* YAsS<sub>4</sub> (space group No. 2), at 600 K: r2SCAN+rVV10 lattice contribution to the thermal conductivity along a within one grain of size 100 nm 1.5 W/(m·K), intragrain lattice thermal conductivity along b for a grain size of 100 nm 1.1 W/(m·K), intragranular κ<sub>lat</sub> along the c axis (grain size 100 nm) 0.42 W/(m·K)
* sodium metasilicate (space group No. 36), at 600 K: DFT (r2SCAN) lattice contribution to the thermal conductivity along a within one grain of size 100 nm 2.1 W/(m·K), intragrain lattice thermal conductivity along b for a grain size of 100 nm 2.3 W/(m·K), intragranular κ<sub>lat</sub> along the c axis (grain size 100 nm) 3.5 W/(m·K)